First-principles data

When CsRbY2Cd2N4 (No. 16) is calculated with DFT-PBE (remark: doubtful: it includes the strain energy of another functional's geometry), the formation energy from the elements is -0.20 eV atom⁻¹.
When tin-site antimony in AuSn4 (No. 15) (site fraction 1/24) is calculated with DFT (LDA), the density of states within about 0.4 eV of the Fermi energy is 0.417 states/eV per atom.
When NbSi2C3 (No. 146) is calculated with DFT-PBE, the lattice constant a is 5.525 angstrom and the lattice constant c is 15.97 angstrom.
When a sheet of NbWTe4 (No. 8) (2 ML) is calculated with DFT-PBE, the workfunction is 4.94 eV.